Computed values

We ran r2SCAN on Ir3Ni2Ca (space group P6/mmm, no. 191) and found that its shortest Ni–Ir bond length is 2.51 angstrom and its shortest Ca–Ni bond length is 3.00 angstrom. We ran r2SCAN on Bi2Zr3Hf (space group Cmmm, no. 65) and found that its product of resistivity and electron mean free path along the least favourable axis is 27.6 ×10⁻¹⁶ Ω m². We ran r2SCAN on Al10Ta (space group Fd-3m, no. 227) and found that its plasma frequency ωp is 2.60 eV, its Fermi velocity vF (rms) is 3.47 ×10⁵ m/s and its interconnect figure of merit ρλ is 29.1 ×10⁻¹⁶ Ω m². When Sn3S2I2 (space group C2/m, no. 12) is calculated with HSE06, the computed energy gap is 1.39 eV.